First-principles data

r2SCAN+rVV10 predicts that an inhibitor layer of 1,3-diisopropylimidazol-2-ylidene (bound by IiPr → C9H15N2* + ½ H2) on bare TiN(100) (1.78 nm² cell) (remark: this method missed its lab check on layers' densities and losses; its electronic state is in doubt) has a reaction energy per added molecule from 0 to 0.6 per nm² of -1.55 eV.